r2SCAN gives beta-Al2Ca3N4 a formation energy of -1.3 eV atom⁻¹.
r2SCAN+U+rVV10 gives TiCrBr6 (space group P-31c) a net magnetization of 0.0 Bohr magnetons per atom.
r2SCAN+U predicts that MnSn(PO4)2 (space group C2/m) has a site magnetic moment (max.) of 4.16 Bohr magnetons, a saturation magnetization of 0.00 T and an energy gain of the FM state over the most stable alternative spin configuration of -1 meV per magnetic atom.
derived from diffusion Monte Carlo on cohesion (with LDA's fixed nodes) and from the RPA on formation and cohesion (on r2SCAN's orbitals) predicts that BeLiP (space group P4/nmm) has an amount by which the random phase approximation underestimates the cohesive energy of 0.08 eV atom⁻¹.
r2SCANh predicts that Rb4As2S5 (space group Cc) has a formation energy of -1.0 eV atom⁻¹.
r2SCAN predicts that FeBa3SbO7 (space group Cmcm) has a shear modulus G of 57 GPa and a Young's modulus of 146 GPa.
r2SCAN gives MnLiGe (space group F-43m) a shear modulus G of 28 GPa and a Young's modulus of 72 GPa.
r2SCAN gives the (20-1) surface of Na2MnTiS4 (space group P2/m) a work function of 3.5 eV.
r2SCAN gives Al7Au3Tm (space group R-3c) a shear modulus G of 68 GPa and a Young's modulus of 171 GPa.
r2SCAN predicts that the (101) surface of chalcopyrite SnZnAs2 has a surface energy per unit area of 0.7 J/m².
r2SCAN predicts that WHgO4 (space group C2/c) has a net magnetization of 0.0 Bohr magnetons per atom.
r2SCAN predicts that the (20-21) surface of Ti2AlN (space group P63/mmc) has a surface energy per unit area of 2.0 J/m².
r2SCAN gives Zr5AgSn3 (space group P63/mcm) a calculated density of 7.80 g/cm^3, an energy relative to the most stable decomposition products of 13 meV/atom, a cohesive energy E_c of 5.10 eV atom⁻¹ and a Fermi-level density of states of 0.69 per eV per atom.
HSE06 predicts that ZnLaPO (space group P4/nmm) has a mean atomic volume of 18 Å³ per atom.
derived from the RPA on the spins' coupling (on r2SCAN+U's orbitals) predicts that murdochite-type Ni6MnO8 (space group Fm-3m) has a ΔE_RPA = E(FM) − E(lowest antiparallel order) of 95 meV per magnetic atom.
r2SCAN predicts that Li8Sb2Te (space group I4/mmm) has a net magnetization of 0.0 Bohr magnetons per atom.
r2SCAN predicts that Ni3B (space group Pnma) has a formation energy of -0.2 eV atom⁻¹. When it is measured, the formation enthalpy is -88.9 kJ/mol (orthorhombic, 298 K).
r2SCAN+rVV10 predicts that NaGeSbO5 (space group C2/c) has a bulk elastic modulus of 107 GPa.
the RPA on the bulk modulus (on r2SCAN's orbitals) predicts that Cd4HgS5 (space group R3m) has a B_0 (RPA) of 64.5 GPa.
r2SCAN+rVV10 gives KOH (space group Cmc21) a calculated VBM–CBM gap of 4.6 eV.
r2SCAN predicts that NaP5 (space group Pnma) has a shear modulus G of 22 GPa and a Young's modulus of 56 GPa.
derived from the RPA on the volume (on r2SCAN's orbitals) gives Mo2SeS3 (space group P3m1) a density calculated in the random-phase approximation of 5.50 g/cm^3.
r2SCAN+U predicts that Ti2PbSrO6 (space group Amm2) has a bulk elastic modulus of 111 GPa.
HSE06 predicts that ullmannite-type IrSbSe (space group P213) has a calculated smallest valence-to-conduction band separation at the same k-point of 2.06 eV.